First-principles data

Crystal; Case; Functional; Remark; Result
clean TiN(100); "reaction RuO4 → RuO3* + O* at a full inhibitor layer of trimethoxy(propyl)silane (bound by Si(nPr)(OMe)3 → SiC5H13O2* + CH3O*; 1.7 per nm²), 1.78 nm² cell"; r2SCAN+rVV10; "not checked against measurements; other bonds change too"; ΔE, separated reactants → adsorbed products -11.92 eV
Si-terminated Ge(001)-(2×1), clean apart from the reaction site, with Si as the top atomic layer; reaction Cl* + H* → HCl(g) (recombinative desorption) at the two atoms of one dimer (Si-Cl and Si-H), 2.56 nm² cell; rev-vdW-DF2//r2SCAN+rVV10; not checked against measurements; "overall reaction energy, products separated 2.62 eV; E_rxn, adsorbed final state, no desorption 2.45 eV; E_des of the gaseous product 0.16 eV"